Calculations on Mg2HfZr3N6 (space group C2/m) with r2SCAN meta-GGA yield a calculated bandgap energy of 0.00 eV. With HISS+SOC, we obtain for TaGaOCl₄ (space group C2) a calculated bandgap energy of 3.07 eV.